Computed values

amorphous InGaZnO4 of low density (5.53 g/cm³), O atom (neighbours Ga at 1.83 Å (which has 4 O), In at 2.14 Å (6 O), Zn at 2.15 Å (4 O), In at 2.59 Å (5 O)), defect-free, quenched sample 7; HSE06 ΔSCF on r²SCAN geometries (remark: not checked against measurements; a learned potential made the glass); core-level O 1s binding-energy shift (relative to its element's mean in the defect-free film): 0.13 eV